Calculated properties

O interstitial near the amorphous ZrO₂/amorphous SiO₂ interface (0.6 Å deep in the amorphous ZrO₂ measured from interface #1, number of bonds: 2 to O for charge +2 e, 2 to Si and 1 to Zr for charge -2 e) was studied in r2SCAN (remark: one site in one model; a metastable level in HSE06; includes a wider rearrangement of the stack; the defect moves or rebonds away from this site; not converged with the cell's size; an unsure charge correction; its depth differs with its charge; the same calculation in HSE06 missed its lab check), where its -1/-2 CTL referenced to the VBM of amorphous ZrO₂ equals 0.10 eV.

O interstitial near the amorphous ZrO₂/amorphous Al₂O₃ interface (0.9 Å from interface 1 in a-Al₂O₃, coordinated by 2 Al and 1 Zr in the +2 charge state and by 3 Al in the -2 charge state) was studied in HSE06 (remark: one site in one model; the defect moves or rebonds away from this site; this method missed its lab check), where its +2/0 CTL referenced to the VBM of amorphous ZrO₂ equals 1.22 eV, its trap level (+2/0) below E_C of a-ZrO₂ equals 3.84 eV, its +2/0 CTL referenced to the VBM of amorphous Al₂O₃ equals 1.24 eV and its trap level (+2/0) below E_C of a-Al₂O₃ equals 4.19 eV.